According to r2SCAN+rVV10, the reaction Mo(CO)5* + H2 → Mo(CO)4(H2)* + CO on β-Si3N4(0001) with 6.0 OH and 6.0 NH per nm², carrying the product of Mo(CO)6 → Mo(CO)5* + CO (1.50 nm² cell) (remark: not checked against measurements; the ligand could probably leave far faster unaided; the slab has a lower form) has an activation barrier relative to the adsorbed state of 1.25 eV and a ΔETS (vs. separated reactants) of 1.17 eV.
According to r2SCAN + spin-orbit coupling + Boltzmann transport with a constant relaxation time, Sr2Pb3 (P4/mbm) (r2SCAN structure) (remark: the same calculation in r2SCAN missed its lab check on Hall coefficients for a constant mean free path) has an initial slope dρ_H/dB of the ordinary Hall resistivity for B ∥ a at 295 K (negative if electron-like) of -1.96 ×10⁻¹⁰ m³/C, a normal Hall coefficient at 295 K in a weak magnetic field parallel to c (negative for n-type conduction) of 11.2 ×10⁻¹⁰ m³/C and an orientation-averaged normal Hall coefficient at 295 K (low field, negative for n-type conduction) of 2.41 ×10⁻¹⁰ m³/C.
According to r2SCAN-D4//PBE0-D3(BJ), the gas-phase reaction LaCp3(NH2Me) → LaCp3 + MeNH2 (remark: not checked against measurements) has an enthalpy of bond dissociation at 298 K of 82.6 kJ/mol.
At the PBE0-D3(BJ)//ωB97X-D3(BJ) level, the dissociative attachment of a free electron to SF₅Cl (gas phase, products SF₄Cl⁻ and F) (remark: not checked against measurements) shows a thermodynamic threshold energy at 0 K of -0.44 eV.
According to HSE06 on r2SCAN+rVV10 geometries, oxygen-deficient, lanthanum-doped ZrO₂ in the tetragonal P42/nmc structure (compensating vacancies on 3.12% of O sites, dopants on 12.5% of cation sites and filling one by one the adjacent cation layers stacked along b of the polar cell) (fully relaxed Zr₂₈La₄O₆₂ supercell) (remark: not checked against measurements; the tetragonal cell is distorted, and is tetragonal only on average) has a highest occupied energy level vs. that of the polar Pca2_1 polymorph, aligned on the anions of -0.11 eV and a CBO with respect to the polar Pca21 phase, aligned at the anions of 0.20 eV.
At the PBE0-D3(BJ) level, the gas-phase reaction TaCl4(OiPr) → TaCl3(OiPr) + Cl shows an enthalpy of bond dissociation at 298 K of 379.2 kJ/mol and an entropy of reaction at 298 K and 1 bar of 150 J/(mol K).
According to r2SCAN+rVV10, an Al atom (in C2H6Al; bonded to 2 C, and to 3 Rh of the surface) of reacted AlHMe2 (split into C2H6Al (on Rh) and H (on Rh)) on bare Rh(111) (coverage 1.01 per nm²) (remark: other products may be lower) has a length of the shortest aluminum–carbon bond of 1.94 Å, a longest Al-C bond distance of 2.34 Å, a d_min(Al_ads–Rh_surf) of 2.43 Å, a longest Al–Rh(surf) bond length of 2.49 Å and a height above the topmost non-hydrogen atom of the adsorbate-free surface of 2.0 Å.
According to PBEsol on r2SCAN+rVV10 geometries, rocksalt SrO (stress-free, space group Fm-3m, pseudocubic axes a ≤ b ≤ c) (remark: not checked against measurements) has a mean Born dynamical charge of strontium in the a direction of 2.45 e, a mean strontium dynamical effective charge along the b axis of 2.45 e, a site-averaged BEC of Sr along c of 2.45 e, a mean Born dynamical charge of oxygen in the a direction of -2.45 e, a mean oxygen dynamical effective charge along the b axis of -2.45 e and a site-averaged BEC of O along c of -2.45 e.
At the r2SCAN-D4//ωB97X-D3(BJ) level, the gas-phase ion-pair formation e⁻ + RuH2(PF3)2 → RuH(PF3)2⁺ + H⁻ + e⁻ (remark: not checked against measurements) shows a thermodynamic threshold energy at 0 K of 9.30 eV.
At the ωB97M(2)//PBE0-D3(BJ) level, the gas-phase reaction Te(vinyl)Cl → TeCl + vinyl (remark: not checked against measurements; spin-orbit coupling is treated only roughly) shows an enthalpy of bond dissociation at 298 K of 261.8 kJ/mol.
According to a mean-field microkinetic model on rev-vdW-DF2 (worse than guessing on published processes), thermal Ir ALD (precursor: Ir(C₂H₄)₂(acac), reactant: H₂, substrate: Ir(111)) (doses: 10 Pa for 2 s then 100 Pa for 10 s, with 5 s purges, acac: acetylacetonate) (remark: this model missed its lab check; the model has no sink for the precursor's carbon, so any that stays limits growth; no growth of Ir, with solid C favoured; that may be false, as this functional puts deposition too far uphill; not yet steady) has a net GPC (Ir, 100 °C) of 0.024 atoms/nm².
At the DFT (r2SCAN) level, an O atom (bonded to 2 In and 1 Ga; to 3 In and 1 Ga without the defect; 3.08 Å from the defect) at an O vacancy holding one H (charge +1; as H on metal; the missing O was bonded to 3 In and 1 Zn; nearest metals In at 2.1 Å, In at 2.2 Å, Zn at 2.4 Å, In at 2.8 Å and In at 3.4 Å) in amorphous In-Ga-Zn oxide (In:Ga:Zn = 10:1:1) (remark: such values missed their lab check; a learned potential made the glass) shows a ¹⁷O C_Q of 4.33 MHz and a quadrupole asymmetry parameter η of 0.15.